compound, symmetry, system, theory, remark, result
BeCd6Te7, R3, -, optPBE-vdW, -, directionally averaged hole effective mass (harmonic mean) 0.172 mₑ
Ti4CuAl, P4/mmm, -, PET-OMat-S (machine-learned potential), -, volume per atom 16.1 Å³/atom
YLuAu2In4, Amm2, on the lattice of YLuNi2In4, HSE06, -, calculated bandgap energy 0.00 eV
TaNbAsBi, Cm, -, r²SCAN, -, volume per atom 20.1 Å³/atom
Mn5Fe4Rh, P4/mmm, -, PET-OMat-S (machine-learned potential), -, B0 206 GPa
YCuSi, P4/nmm, at 6 GPa, HSE06, -, calculated bandgap energy 0.00 eV
W3Pt2, P63/mmc, -, SevenNet-0 (machine-learned potential), -, heat of formation 0.50 eV atom⁻¹
TaNbW2, Pmmm, +1.5% biaxial strain in the (001) plane, vdW-DF-cx, -, DOS near EF (about ±0.2 eV) 0.687 states/eV per atom; mean magnitude of the group velocity on the Fermi surface 6.761 10⁵ m/s; strain energy per atom 6.807 meV per atom; average in-plane stress (σxx + σyy)/2 (tensile > 0) 4.411 GPa
Ru4Ni, Immm, -, vdW-DF-cx, -, DOS near EF (about ±0.2 eV) 0.997 states/eV per atom
Co5Fe, Cmmm, on the lattice of Cu5Fe, r²SCAN, -, calculated bandgap energy 0.00 eV
Lu2YAlO6, R-3, -, SevenNet-0 (machine-learned potential), -, stiffness matrix element C44 50.22 GPa; polycrystalline Poisson's ratio ν (Hill average) 0.271; aggregate compressional wave velocity VP 5.551 km/s; isotropic aggregate VS 3.111 km/s; θD from the mean sound velocity 442.5 K
CsRb2Ag3As2, R-3m, "-4.5% biaxial strain in the (0001) plane, other dimensions held", vdW-DF-cx, -, calculated bandgap energy 1.16 eV
AgCuZnSiSe4, I-4, -, PBEsol+D3(BJ), doubtful: the gap is so narrow that the bands may be inverted, conduction-band effective mass 0.06 mₑ
Mg3PtAu2, P4/mmm, -, HSE06, doubtful: it includes the strain energy of another functional's geometry, heat of formation -0.72 eV atom⁻¹
C2N2O, Cmce, -, rVV10, -, optical transition energy (median) 8.216 eV
LaNiO2, P4/mmm, at 10 GPa, vdW-DF-cx, -, net magnetic moment μ 0.00 μB/atom